DFT results

Ag3AsO4 in P-43n, Ti substituting for As, 1 in 4 by MS-PBEl => near-Fermi-level density of states (DOS, window half-width ≈ 0.4 eV) 0.406 states/eV per atom
Ta2Cr in I4/mmm, (001) surface, 4.8 Å film by r2SCAN+rVV10 (remark: doubtful) => E_vac − E_F 3.8 eV
ZnCd5Se6 in No. 157 by PET-MAD-S 1.6 (machine-learned potential) => formation enthalpy -0.8 eV/atom
Al2CuPt2Ti in No. 10 by GGA-PBEsol => volume per atom 15 Å³ per atom